DFT results

r²SCAN run on ZrO2, tetragonal, S.G. P42/nmc, 6.25% of cation sites occupied by Ce, in-plane lattice fixed to the polar phase's (001) plane at -3% biaxial strain, most stable orientation of this phase, one Zr30Ce2O64 special quasirandom structure (remark: not checked against measurements) finished: shortest edge of the pseudocubic cell = 4.946 Å, middle edge of the pseudocubic cell = 5.146 Å, longest edge of the pseudocubic cell = 5.288 Å
HSE06 ΔSCF on r²SCAN+rVV10 geometries run on (101)-oriented α-cristobalite SiO2 with a single-silanol surface concentration of 4.9 × 10¹⁴ cm⁻², F atom (in F2Si; bonded to Si; one of 2 alike) of reacted SiF2 (turned into F2HOSi (with OH from the slab, on Si)), adsorbed at a surface density of 0.61 × 10¹⁴ per cm² (remark: not checked against measurements; other products may be lower) finished: core-level F 1s binding-energy shift (relative to F bonded to Si in gaseous SiF2) = -0.73 eV
ωB97X-D3(BJ) run on gaseous YFCl2⁻, doublet, anion of: dichlorofluoroyttrium finished: Y-F distance = 2.019 Å, Y-Cl distance (center to ligand) = 2.523 Å, Cl-Y-Cl angle = 114 degrees, Cl-Y-F angle = 111 degrees
r²SCAN run on Ge (Fd-3m), intrinsic stacking fault (ISF) on (111), hole concentration 10×10²⁰ cm⁻³ finished: expansion normal to the fault = 0.042 Å
LDA run on monoclinic (P21/c) HfO2 with Al on 6.25% of the cation sites and F on 3.12% of the anion sites, stress-free, one quasi-random Hf30Al2O62F2 cell (remark: not checked against measurements) finished: shortest edge of the pseudocubic cell = 5.040 Å, middle edge of the pseudocubic cell = 5.099 Å, longest edge of the pseudocubic cell = 5.228 Å
PBEsol run on Rh(111) with Pd in a quarter of its top layer (remark: the added element's arrangement is assumed) finished: d-band centre of top-layer Pd relative to the Fermi level = -2.42 eV, d-band centre of top-layer Rh relative to the Fermi level = -1.82 eV
ωB97M-V//PBE0-D3(BJ) run on gas-phase reaction Pt(PF3)4 → Pt(PF3)3 + PF3 (remark: not checked against measurements) finished: bond dissociation enthalpy at 298 K = 114.6 kJ/mol, Gibbs energy of reaction at 298 K and 1 bar = 50 kJ/mol, Gibbs energy of reaction at 500 K and 1 bar = 4 kJ/mol, Gibbs energy of reaction at 700 K and 1 bar = -41 kJ/mol
RPBE//rev-vdW-DF2 run on dissociation of adsorbed SiF3I into adsorbed SiF2I and F on the Ni/Si-terminated NiSi(111) surface (remark: only an estimate, as no saddle converged) finished: energy of the transition state relative to the gas-phase reactant = 0.93 eV
r²SCAN-D4//ωB97X-D3(BJ) run on gas-phase dissociative ionization e⁻ + SnCl(OMe) → SnCl + OCH3⁺ (rearranged) + 2 e⁻ (remark: not checked against measurements) finished: thermochemical threshold energy at 0 K = 10.74 eV
LC-ωPBE-D3(BJ)/SMD//B3LYP-D4 run on F⁻-induced scission of the Ge-H bond of Ge(GeH3)3-H (a Ge model cluster) in water, 3 more waters included explicitly, 1 mol dm⁻³ etchant, proceeds directly with no adduct (remark: this method missed its lab check; ωB97M-V's barriers for Ge and SiGe are far above those from measured etch rates) finished: Gibbs energy barrier at 25 °C (largest rise from the reactants or any minimum reached first) = 183.6 kJ/mol, log10 of the Eyring rate per bond in s⁻¹ (25 °C, 1 mol/L of etchant) = -19.4
scalar-relativistic ωB97M-V run on C–Hg pair (neutral atoms, isolated), most stable electronic state found, E = 0 for the dissociated atoms (remark: not checked against measurements) finished: interaction energy (1.1 Å apart) = 33.92 eV, interaction energy (1.2 Å apart) = 21.03 eV, interaction energy (1.3 Å apart) = 12.86 eV, interaction energy (1.4 Å apart) = 7.660 eV, interaction energy (1.5 Å apart) = 4.365 eV, interaction energy (1.6 Å apart) = 2.295 eV
RPBE//rev-vdW-DF2 run on elementary step CH2CHC* → CHCHC* + H* on the Si-terminated (011) surface of PtSi (axes b < a < c) finished: activation barrier from the adsorbed reactant = 1.57 eV
HSE06 ΔSCF on r²SCAN+rVV10 geometries run on Si(111), with one OH on each top Si atom, Hf atom (in Cl3Hf; bonded to 3 Cl, and to 3 O of the surface) of the adsorbed product of the step O-H* + HfCl4 → O-HfCl3* + HCl, coverage 0.87 per nm² (remark: not checked against measurements; an idealized termination; the product may have lower forms; less sure, as electrons probably drifted into a level that the hole pulls down; less sure for a transition metal in a compound) finished: core-level Hf 4f7/2 binding-energy shift (relative to Hf bonded to 4 Cl in gaseous HfCl4) = -2.87 eV
HSE06 run on baddeleyite-type HfO2, interstitial B, charge 0, spin 1/2, about C1 symmetry, nucleus: O with 1 B at 1.48 Å and 3 Hf at 2.10 to 2.21 Å, 1.48 Å from the atom with the most spin (remark: this charge is never the stable one) finished: principal ¹⁷O hyperfine value (smallest in size) = -3.31 MHz, principal ¹⁷O hyperfine value (middle in size) = -5.07 MHz, principal ¹⁷O hyperfine value (largest in size) = -24.0 MHz, core-polarization part of the isotropic ¹⁷O hyperfine coupling = 3.29 MHz
rev-vdW-DF2 run on Al(N(CH3)3) adsorbed at the Al/Co-terminated (110) face of CoAl (remark: this method missed its lab check) finished: formation energy (against Al(s), CH4(g), NH3(g) and H2(g)) = 0.60 eV
RPBE on r²SCAN+rVV10 geometries run on Sn single atom on pristine 1T-phase HfS2 monolayer, free-standing (remark: not checked against measurements; assumes that the spin changes freely) finished: barrier to pass through the sheet from where it lands = 4.16 eV
r²SCAN run on amorphous In-Zn oxide (In:Zn = 5:1), Zn atom (bonded to 4 O; to 5 O without the defect; 2.23 Å from the defect) at an O vacancy (charge +2; the missing O was bonded to 4 In and 1 Zn; nearest metals Zn at 2.2 Å, In at 2.5 Å, In at 2.6 Å, In at 2.7 Å and In at 2.8 Å) (remark: not checked against measurements; a learned potential made the glass; without the cell's charged background, about 0.2 eV higher per unit of positive charge; with the core hole its sign may differ) finished: initial-state Zn 1s binding-energy shift (relative to its element's mean in the defect-free film) = 0.38 eV, initial-state Zn 1s binding-energy shift (relative to the same atom without the defect) = 0.45 eV
r²SCAN run on Br-doped SnO2 (P42/mnm, 2.08% of O sites substituted, 1.1×10²¹ cm⁻³), periodic array of neutral dopants, at the undoped r2SCAN lattice, site symmetry m (remark: the same calculation in HSE06 missed its lab check; another form is close in energy, and other methods may prefer it) finished: change from spin-orbit coupling in the optical effective mass (undoped host with as many electrons in rigid bands) = 0.0 %
RPBE//rev-vdW-DF2 run on WBr5 adspecies on the Si termination of tetragonal WSi2(112) (remark: the same calculation in rev-vdW-DF2 missed its lab check on binding energies) finished: harmonic free energy of adsorption at 10 Pa (200 °C) = -0.28 eV, harmonic free energy of adsorption at 10 Pa (300 °C) = 0.01 eV, harmonic free energy of adsorption at 10 Pa (400 °C) = 0.30 eV
rev-vdW-DF2 run on reaction Ru(C2H5)Cp(CO)* → Ru(C2H5)(CO)* + (Cp)* on Ru(0001) (remark: this method missed its lab check; DFT didn't follow the whole path) finished: activation barrier from the adsorbed reactant = 0.56 eV
PBE0-D3(BJ) run on gas-phase reaction ReCp(CO)2(NH3) → ReCp(CO)2 + NH3 (remark: not checked against measurements) finished: bond dissociation enthalpy at 298 K = 160.4 kJ/mol, reaction entropy at 298 K and 1 bar = 147 J/(mol K)
rev-vdW-DF2 run on Ti_Si defect 3.0 Å beneath the Co/Si-terminated (100) surface of CoSi finished: height of Ti above the clean surface's top atoms = -2.95 Å, displacement of Ti from the lattice site = 0.03 Å, distance from Ti to the nearest Co = 2.40 Å, distance from Ti to the nearest Si = 2.69 Å, Bader charge of Ti = 1.23 e, largest displacement of a host atom = 0.14 Å
PBEsol on r²SCAN geometries run on AlRu (Pm-3m), Al-site Pt (remark: not checked against measurements) finished: solution energy (against bulk Pt and bulk Al) = 1.76 eV
B2GP-PLYP-D3(BJ)//ωB97X-D3(BJ) run on electron-attachment-induced fragmentation of vapor-phase IrO2I2 into IrO2I⁻ and neutral I (remark: not checked against measurements; spin-contaminated) finished: thermochemical threshold energy at 0 K = -2.00 eV
ωB97M-V//r²SCAN+rVV10 run on (10-14) NiCl2, reaction Ni(HCOO)* + Cl* + HCOOH(g) → Ni(HCOO)2* + HCl(g) at a top Ni atom (originally bonded to 5 Cl), periodic surface cell, 1.44 nm² in area (remark: not checked against measurements) finished: reaction energy of the ligand's uptake = 0.30 eV
ωB97M(2)//PBE0-D3(BJ) run on gas-phase reaction GaH2(NHtBu) → GaH2 + NHtBu (remark: not checked against measurements) finished: bond dissociation enthalpy at 298 K = 374.5 kJ/mol
ωB97M-V//ωB97X-D3(BJ) run on gaseous ZrCp2Cl, name: chlorobis(cyclopentadienyl)zirconium finished: Zr 4d share of the orbital emptied by vertical ionization = 77 %, C 2p share of the orbital emptied by vertical ionization = 10 %, Zr 5s share of the orbital emptied by vertical ionization = 9 %, root-mean-square radius of the orbital emptied by vertical ionization = 1.6 Å
PBE0-D3(BJ)//ωB97X-D3(BJ) run on electron-impact dissociative attachment of TiF(NH3) gas forming Ti(NH3) and F⁻ (remark: not checked against measurements; a ground state's spin is unsure) finished: thermochemical threshold energy at 0 K = 3.02 eV
r²SCAN-D4//ωB97X-D3(BJ) run on gaseous Mo(CO)4(NMe3), name: tetracarbonyl(trimethylamine)molybdenum (remark: not checked against measurements) finished: vertical ionization energy = 7.56 eV, adiabatic ionization energy (the cation is rearranged) = 7.32 eV, vertical electron affinity = 0.91 eV, adiabatic electron affinity = 1.28 eV, anion vertical detachment energy = 1.51 eV
binary-encounter-Bethe (BEB) theory on Hartree-Fock orbitals with an ωB97M-V threshold run on gaseous RuOF, name: fluorooxoruthenium (remark: not checked against measurements; Hartree-Fock's electronic state may differ from DFT's; a ground state's spin is unsure) finished: total electron-impact ionization cross section at 70 eV = 6.60 Å², total electron-impact ionization cross section at 100 eV = 6.87 Å², total electron-impact ionization cross section at 200 eV = 6.08 Å², total electron-impact ionization cross section at 500 eV = 3.92 Å², total electron-impact ionization cross section at 1000 eV = 2.47 Å²
CCSD(T)//ωB97X-D3(BJ) run on electron-attachment-induced fragmentation of vapor-phase HfOF into HfF⁻ and neutral O (remark: not checked against measurements) finished: thermochemical threshold energy at 0 K = 7.09 eV
r²SCAN run on amorphous InGaZnO4, O atom (bonded to 2 In and 1 Ga; 3.33 Å from the defect) at interstitial H (charge -1; as H on metal; nearest metals Zn at 1.6 Å, Zn at 1.7 Å, In at 3.2 Å, In at 3.2 Å and Ga at 3.3 Å) (remark: such values missed their lab check; a learned potential made the glass; usually not the lowest form at this charge) finished: quadrupole coupling C_Q of ¹⁷O = 4.48 MHz, field-gradient asymmetry η = 0.07